Formula, Space group, Case, Method, Remark, W_sep(with He) − W_sep(pure) per He atom for rigid cleavage [eV], Critical cleavage stress σc for rigid separation [GPa], Relative change in cohesive strength (peak traction) vs. the pure crystal [%]
Al, Fm-3m, "cleavage through a sheet of interstitial He in the (111) plane, 3.63 He per nm² or 1 per 4 primitive cells of the plane, neutral cell, cut between atomic planes 2.30 Å apart", r2SCAN, not checked against measurements; the guests by themselves already part the crystal, -2.27, 3.26, -76.0